First-principles data

PBEsol predicts that an atomically thin sheet of ZrSnSe4 (strained +1% along both in-plane axes) has an electronic DOS in a window of about ±0.2 eV centered on the Fermi energy of 0.200 states/eV per atom, a total energy per atom referenced to zero strain of 1.556 meV/atom and a mean in-plane 2D stress (positive = tensile) of 0.687 N/m.
rev-vdW-DF2 gives trigonal Ag2CuIn (P3m1, No. 156) ([11-20]–[0001] shear strain: +2.25%) an electronic DOS in a window of about ±0.2 eV centered on the Fermi energy of 0.297 states/eV per atom, a mean Fermi speed of 10.39 10⁵ m/s, a total energy per atom referenced to zero strain of 0.807 meV/atom and a τ_shear of 0.634 GPa.
rev-vdW-DF2 predicts that hexagonal TaWS4 (P-6m2, No. 187) ((0001) in-plane biaxial strain of +3%) has an electronic DOS in a window of about ±0.2 eV centered on the Fermi energy of 0.441 states/eV per atom, a total energy per atom referenced to zero strain of 26.83 meV/atom and a direction-averaged in-plane stress σip (positive for tension) of 7.355 GPa.
revPBE predicts that CoNi2Si6 (P-3m1) (-1.5% biaxial strain in the (0001) plane) has an electronic DOS in a window of about ±0.2 eV centered on the Fermi energy of 0.204 states/eV per atom and a direction-averaged in-plane stress σip (positive for tension) of -4.708 GPa.
PBE gives rhombohedral ordered Hf0.4Ti0.6C (R-3m, No. 166) ((0001) in-plane biaxial strain of +0.5%) an electronic DOS in a window of about ±0.2 eV centered on the Fermi energy of 0.158 states/eV per atom, a total energy per atom referenced to zero strain of 0.895 meV/atom and a direction-averaged in-plane stress σip (positive for tension) of 2.565 GPa.
WC predicts that hexagonal WP (P-6m2, No. 187) (+3% equibiaxial strain in (0001), other strain components zero) has an electronic DOS in a window of about ±0.2 eV centered on the Fermi energy of 0.453 states/eV per atom, a mean Fermi speed of 5.961 10⁵ m/s, a total energy per atom referenced to zero strain of 38.30 meV/atom and a direction-averaged in-plane stress σip (positive for tension) of 13.83 GPa.
LAK predicts that Zr2CN (R-3m) (+2% biaxial strain in the (0001) plane) has an electronic DOS in a window of about ±0.2 eV centered on the Fermi energy of 0.242 states/eV per atom and a mean Fermi speed of 8.438 10⁵ m/s.
vdW-DF-C09 gives hexagonal ordered Sn0.5Ge0.5 (P63/mmc, No. 194) an electronic DOS in a window of about ±0.2 eV centered on the Fermi energy of 0.541 states/eV per atom and a mean Fermi speed of 10.51 10⁵ m/s.
PBE gives monoclinic NaNiS2 (C2/c, No. 15) an electronic DOS in a window of about ±0.2 eV centered on the Fermi energy of 0.608 states/eV per atom.
WC gives Lu2In3Al3 (Pmm2) (on the lattice of Lu2In3Ga3) (remark: doubtful) an electronic DOS in a window of about ±0.2 eV centered on the Fermi energy of 0.382 states/eV per atom.
PW91 gives orthorhombic Ni3Ag3Sn2 (Pmm2, No. 25) an electronic DOS in a window of about ±0.2 eV centered on the Fermi energy of 0.568 states/eV per atom.
PBEsol gives Cu2NiSn (Amm2) (+1.2% uniaxial strain along [010]) an electronic DOS in a window of about ±0.2 eV centered on the Fermi energy of 0.446 states/eV per atom, a total energy per atom referenced to zero strain of 0.654 meV/atom and a uniaxial normal stress (compression negative) of 1.271 GPa.
LDA gives monoclinic Hf2Ta3C5 (C2/m, No. 12) (uniaxial strain ε = -3% along [010]) an electronic DOS in a window of about ±0.2 eV centered on the Fermi energy of 0.277 states/eV per atom.
PBE predicts that monoclinic ZrW2Mo (P2/m, No. 10) ([001]–[010] shear strain: +1.5%) has an electronic DOS in a window of about ±0.2 eV centered on the Fermi energy of 0.791 states/eV per atom, a mean Fermi speed of 4.893 10⁵ m/s, a total energy per atom referenced to zero strain of 0.926 meV/atom and a τ_shear of 1.149 GPa.
WC gives monoclinic Mn2IrCo (C2/m, No. 12) (P = 7.5 GPa) (remark: not the ground state) an electronic DOS in a window of about ±0.2 eV centered on the Fermi energy of 1.508 states/eV per atom, a mean Fermi speed of 2.842 10⁵ m/s and a largest single-site spin moment (m_max) of 0.000 Bohr magnetons.
SCAN gives Ba2RuTaO6 (P4/mmm) (+3% biaxial strain in the (001) plane) an electronic DOS in a window of about ±0.2 eV centered on the Fermi energy of 0.489 states/eV per atom and a largest single-site spin moment (m_max) of 0.000 Bohr magnetons.
r2SCAN gives TiP-type ZrAs (P63/mmc, No. 194) an electronic DOS in a window of about ±0.2 eV centered on the Fermi energy of 0.302 states/eV per atom.
SCAN gives tetragonal Ti2Ru3RhAl2 (P4/mmm, No. 123) ((001) in-plane biaxial strain of +2%) an electronic DOS in a window of about ±0.2 eV centered on the Fermi energy of 0.339 states/eV per atom.
PBEsol gives orthorhombic NbWGeSi3 (Amm2, No. 38) (+3.6% equibiaxial strain in (100), other strain components zero) an electronic DOS in a window of about ±0.2 eV centered on the Fermi energy of 0.291 states/eV per atom, a total energy per atom referenced to zero strain of 55.27 meV/atom and a direction-averaged in-plane stress σip (positive for tension) of 15.68 GPa.
PBE predicts that FeIrP (Amm2) (-3% biaxial strain in the (001) plane, other dimensions held) (remark: doubtful) has an electronic DOS in a window of about ±0.2 eV centered on the Fermi energy of 0.358 states/eV per atom, a spin polarization around the Fermi energy of -51.40 % and a total energy per atom referenced to zero strain of 39.05 meV/atom.
PW91 gives hexagonal Co4InGe (P-6m2, No. 187) an electronic DOS in a window of about ±0.2 eV centered on the Fermi energy of 1.731 states/eV per atom, a spin polarization around the Fermi energy of -64.00 % and a largest single-site spin moment (m_max) of 1.292 Bohr magnetons.
r2SCAN predicts that rhombohedral Ga2NP (R3m, No. 160) has an electronic DOS in a window of about ±0.2 eV centered on the Fermi energy of 0.053 states/eV per atom.
r2SCAN predicts that cubic ScAg (Pm-3m, No. 221) (at the lattice parameters of LaAg) has an electronic DOS in a window of about ±0.2 eV centered on the Fermi energy of 1.034 states/eV per atom.
vdW-DF-C09 predicts that trigonal Ta2WMo2C5 (P3m1, No. 156) ((0001) in-plane biaxial strain of +3%) has an electronic DOS in a window of about ±0.2 eV centered on the Fermi energy of 0.418 states/eV per atom.